Ag₄Cd₂Al₃ intermetallic (Amm2, No. 38) | r2SCAN | calculated band gap: 0.00 eV
WNb₇IrTi₇La₈O₄₈ (P1, No. 1) | r²SCANh | calculated band gap: 2.18 eV
Ba3AuI5 (Pnma) | r²SCAN+rVV10 | calculated band gap: 2.00 eV
KNa3Ba4B24Se4 (C2) | HSE06 | calculated band gap: 0.98 eV
cesium lanthanum magnesium telluride (CsLaMgTe₃) (Cmcm, No. 63) | HSE06 | calculated band gap: 2.60 eV
cesium titanium sulfide (Cs₃TiS₃) (C2/m, No. 12) | HSE06 | calculated band gap: 1.25 eV
strontium bismuth oxide (Sr₃Bi₄O₉) (P1, No. 1) | HSE06 | calculated band gap: 3.16 eV
Ga₂VO₈As (Amm2, No. 38) | HSE06 | calculated band gap: 4.49 eV
rubidium aluminum sulfide (RbAlS₂) (C2/c, No. 15) | r²SCAN+rVV10 | calculated band gap: 3.94 eV
YNaCs₂H₃F₃ (P4/mmm, No. 123) | HSE06 | calculated band gap: 4.42 eV
Fe₁₂ZnSr₁₂Ba₅N₂₄ (P1, No. 1) | HSE06 | calculated band gap: 1.78 eV
barium zinc oxide (Ba₃ZnO₄) (I4̄3d, No. 220) | HSE06 | calculated band gap: 4.43 eV